| compound | space group | case | theory | result |
|---|---|---|---|---|
| TiPd₂Cu₄ | C2/m | - | r²SCAN | ρ 9.308 g/cc; mean NN distance 2.550 Å; unit-cell parameter a 8.729 Å; b 3.527 Å; c 6.014 Å; β (conventional cell) 97.10 degrees |
| FeCoB2 | P21/m | P21/m order with 40% unlike pairs | PBEsol | atomic volume 8 Å³/atom |
| Li₃SbS₃ (lithium thioantimonate(III)) | R3̄ | (0001) in-plane biaxial strain of +1% | MACE-MPA-0 (machine-learned potential) | strain energy per atom 0.724 meV atom⁻¹; average in-plane normal stress (+ tensile, − compressive) 0.544 GPa |
| Lu₂O₃ (lutetium(III) oxide) | R3̄c | - | PBEsol | hole effective mass (harmonic mean over directions) 1.385 mₑ |